First-principles data

* H3SI in R3m: r2SCAN+D3(BJ) (remark: doubtful: it relaxed to a cell whose proportions differ from the given one's by over 8%) volume 17.7 Å^3/atom